Computed values

With r²SCAN+rVV10, we obtain for Rb3VCl5 (space group Cmcm) a volume of 30 Å³/atom.

With r²SCAN, we obtain for Ti<sub>7</sub>In (space group P-6m2, no. 187) a K<sub>0</sub> of 116 GPa.